At the hybrid DFT (HSE06) level, an ultrathin sheet of GeBi2S2Te2 (uniaxially strained in-plane by +0.8%, normal to a shortest lattice vector) shows a calculated electronic band gap of 1.23 eV.
According to LDA (VWN), trigonal RhPtP2F2 [P3m1] (at p = 1.5 GPa) has a calculated electronic band gap of 0.00 eV.
Experimentally, unstrained GeO2 (hexagonal, quartz type, P3121) has a band gap of 6.6 eV. At the revPBE level, alpha-quartz germanium dioxide [P3221] ((0001) plane strained biaxially by +3%) shows a calculated electronic band gap of 3.49 eV.
According to HSE06@PBE, monoclinic PbSn3O4 [Cm] has a calculated electronic band gap of 2.13 eV.